Task: estimate the r2SCAN+rVV10 result for PdSnSe4 (space group C2/m).
Answer: energy above hull 0.0 meV/atom, cohesive energy 3.51 eV/atom, density 6.41 g/cm³ and formation energy with spin-orbit coupling -0.384 eV/atom